Computed values

compound; space group; theory; remark; lowest optical phonon at the zone centre (negative if imaginary) [cm⁻¹]
Au2AgCu2In2; #12; PET-OMAD-S (machine-learned potential); -; 39.51
YbRuIn2; #63; MACE-MPA-0 (machine-learned potential); -; 62.59
Co2PtPd; Pmmm; EAM (force field); -; 87.42
NiAg6Al; #123; DFT-PBEsol; -; 87.28
MgTi3C; #221; PET-MAD-S 1.6 (machine-learned potential); -; 221.1
Cu5Zn4Ga; #123; PET-OMAD-S (machine-learned potential); -; 63.04
ordered Mg0.75Hg0.25Se; #25; SevenNet-l3i5 (machine-learned potential); -; 35.37
Y2NiZn; P4/mmm; HISS; -; 91.58
LaPt2Zn2; #139; N12; -; 69.97
LaCoIn6; P4/mmm; DFT-HSE06; -; 19.72
Ba2Ni2Sn; #15; DFT-PBEsol; -; 59.82
La2TaPt4Si3; P-4m2; PET-OMat-S (machine-learned potential); -; 56.38
Si6H16O4P2; P-1; SevenNet-0+D3(BJ) (machine-learned potential); doubtful: it relaxed to a cell whose proportions differ from the given one's by over 8%; 59.48
Fe5BGe2; #140; DFT-PBEsol; -; -131.4
Cu2Au3Sn; #65; PET-OMAD-S (machine-learned potential); -; 33.65
TaZr2C; #65; DFT-PBEsol; -; 128.0